{"formula": "homoepitaxial Mo adatom at a close-packed step of Mo(110), Ti solute atoms sitting in every other site of the step edge", "xc": "DFT-PBEsol", "remark": "the adatom is metastable, as it's lower once it enters or rearranges the surface; the added element's arrangement is assumed", "energy at the step's foot relative to the terrace [eV]": -0.813}